{"formula": "Ru_Al substitution at the Σ3 (112)[11̄0] STGB in CsCl-type NiAl", "case": "solute coverage 1.24 atoms/nm²", "xc": "r²SCAN", "remark": "not checked against measurements; a lower, rearranged form isn't counted", "segregation energy relative to the equivalent site in bulk NiAl (negative if bound), most stable site [eV]": -0.54}